First-principles data

Eu₂GaAl (No. 160) | HISS | N(E) within ~0.2 eV of E_F 0.359 states/eV per atom | spin polarisation near the Fermi level -14.80 % | maximum site-projected spin moment 7.152 Bohr magnetons
BeHgZnS3 (Imm2), +1.5% biaxial strain in the (100) plane | r2SCAN+D4 | E_strain 3.997 meV per atom | direction-averaged in-plane stress σ_ip (positive for tension) 2.190 GPa